monoclinic hafnium(IV) oxide (P21/c), Si_{Hf}-Ta_{Hf}, charge 0, spin 1/2, about C1 symmetry, nucleus: O with 1 Si at 1.70 Å and 2 Hf at 2.13 Å, 1.7 Å from the atom with the most spin
functional: PBEsol on HSE06 geometries
isotropic hyperfine parameter a for ¹⁷O: -25.7 MHz
¹⁷O dipolar hyperfine coupling T (A∥ = a_iso + 2T): -6.91 MHz
e²qQ/h for ¹⁷O: 2.28 MHz
site spin magnetisation (Voronoi-cell integration): 0.043 electrons

α-Al2O3 (R-3c), La on Al's site next to Y on Al's site, charge -1, spin 1/2, about C1 symmetry, nucleus: O with 2 Al at 1.78 to 1.93 Å, 1 Y at 2.08 Å and 1 La at 2.34 Å, 2.08 Å from the atom with the most spin
functional: r2SCAN on HSE06 geometries
remark: in a test radical the isotropic part was over 25% off the all-electron value
isotropic hyperfine parameter a for ¹⁷O: -3.23 MHz
¹⁷O dipolar hyperfine coupling T (A∥ = a_iso + 2T): -3.57 MHz

monoclinic zirconium(IV) oxide (P21/c), N_{O}-Y_{Zr}, charge -1, spin 1/2, on the O site with 4 Zr at a mean 2.21 Å, about C1 symmetry, nucleus: O with 2 Zr at 2.01 to 2.10 Å and 1 Y at 2.18 Å, 2.68 Å from the atom with the most spin
functional: HSE06
remark: this charge is never the stable one
isotropic hyperfine parameter a for ¹⁷O: -7.63 MHz
¹⁷O dipolar hyperfine coupling T (A∥ = a_iso + 2T): -4.81 MHz
e²qQ/h for ¹⁷O: -0.92 MHz
nuclear quadrupole coupling asymmetry η: 0.02
site spin magnetisation (Voronoi-cell integration): 0.026 electrons
local s-channel spin population (PAW-sphere projection): 0.001 electrons

β-gallium sesquioxide (C2/m), Fe_{Ga}-Li_{i}, charge +1, spin 5/2, on the Ga site with 6 O at a mean 2.00 Å, about C1 symmetry, nucleus: O with 3 Ga at 1.87 to 2.08 Å and 1 Fe at 2.11 Å, 2.11 Å from the atom with the most spin
functional: PBEsol on HSE06 geometries
isotropic hyperfine parameter a for ¹⁷O: -10.2 MHz
¹⁷O dipolar hyperfine coupling T (A∥ = a_iso + 2T): -2.88 MHz
e²qQ/h for ¹⁷O: -2.49 MHz
site spin magnetisation (Voronoi-cell integration): 0.096 electrons

HfZrO4 (Pc), Ta on Hf's site next to interstitial O, polar orthorhombic phase, Hf and Zr in alternate (001) planes, charge -2, spin 1/2, about C1 symmetry, nucleus: O with 1 Ta at 2.00 Å, 1 Zr at 2.10 Å, 2 Hf at 2.13 to 2.76 Å and 1 O at 2.27 Å, part of the defect, 2.0 Å from the atom with the most spin
functional: PBEsol on HSE06 geometries
isotropic hyperfine parameter a for ¹⁷O: 1.20 MHz
¹⁷O dipolar hyperfine coupling T (A∥ = a_iso + 2T): -3.35 MHz
e²qQ/h for ¹⁷O: -1.88 MHz
site spin magnetisation (Voronoi-cell integration): 0.032 electrons

α-quartz silicon(IV) oxide, N_{O}-Na_{i}, charge -1, spin 1/2, about C1 symmetry, nucleus: O with 2 Si at 1.59 to 1.66 Å, 1.66 Å from the atom with the most spin
functional: DD-PBE0 on HSE06 geometries
remark: this charge is never the stable one
isotropic hyperfine parameter a for ¹⁷O: -14.2 MHz
¹⁷O dipolar hyperfine coupling T (A∥ = a_iso + 2T): -1.94 MHz
e²qQ/h for ¹⁷O: -5.45 MHz
site spin magnetisation (Voronoi-cell integration): 0.013 electrons